Computed values

Calculations on Ni_{Al} in Al7BN8 (Cm, No. 8) (ordered compound, not a random alloy, Wyckoff site 4b, 4 × N at d_avg = 1.90 Å) with r²SCAN with HSE06 band edges (remark: less sure for a partly filled d or f shell; an unsure finite-size correction; the host's gap may be too narrow; this method missed its lab check) yield an E(3+/2+) - E_VBM of 0.64 eV and an E_CBM - E(3+/2+) of 4.45 eV.
Calculations on Ag_{Te} in alpha-TeO2 (P4_12_12, No. 92) with G0W0 from r²SCAN + r²SCAN relaxation energies (remark: less sure for a partly filled d or f shell; the host's gap may be too narrow; a doubtful quasiparticle; not converged with the cell's size; not checked against measurements) yield an E(+/-) - E_VBM of 1.30 eV.
With HSE, we obtain for interstitial Pd in cubic La2O3 (Ia-3) (remark: a lower state may be missing; the guest may have taken a host atom's site; less sure for a partly filled d or f shell; r2SCAN misplaces the host's 4f levels; a charge may not be stable; the host's gap may be too narrow; this method missed its lab check) an E(2-/3-) - E_VBM of 4.78 eV and an E_CBM - E(2-/3-) of 0.16 eV.
Calculations on the Mg_{Ga}-Cd_{Ga} complex in wurtzite GaN (M_tot = 1 μ_B at q = -1, M_tot = 0 μ_B at q = -2) with DD-r²SCAN (remark: the pair isn't bound at some charges) yield an E(-/2-) - E_VBM of 1.41 eV and an E_CBM - E(-/2-) of 2.28 eV.
Calculations on Ar_{i} in Al5Y3O12 garnet with r²SCAN with HSE06 band edges (remark: the carriers may be the host's own; a lower state may be missing; the guest may have taken a host atom's site; the host's gap may be too narrow; the carriers probably lie mostly on the host's atoms) yield an E(2+/0) - E_VBM of 2.69 eV and an E_CBM - E(2+/0) of 3.57 eV.
With r²SCAN, we obtain for an extra Co atom in amorphous Si4O5N2 (mean over cells' lowest sites) (remark: not checked against measurements; a learned potential made the glass) an E(2+/+) - E_VBM of 0.82 eV.
Calculations on a complex of vanadium in an interstitial position and a substitutional Au impurity in diamond cubic Si (Fd-3m, No. 227) (M_tot = 2 μ_B at q = +2, M_tot = 1 μ_B at q = +1) with HISS (remark: may be a broken-symmetry spin state; this method missed its lab check) yield an E(2+/+) - E_VBM of 0.18 eV and an E_CBM - E(2+/+) of 1.24 eV.
Calculations on oxygen interstitial (O_i) in amorphous In-Ga oxide with In:Ga = 1:5 (site hosting a peroxo group at defect charge 0, one O having Ga neighbors at 2.00 and 2.02 Å, its partner Ga at 1.86 Å and In at 2.52 Å) with r²SCAN (remark: a learned potential made the glass; not checked against measurements, and a related check on crystals missed; a single hole may be bound too weakly; one site in one model; includes a lasting rearrangement of the glass) yield an E(-/2-) - E_VBM of 0.63 eV.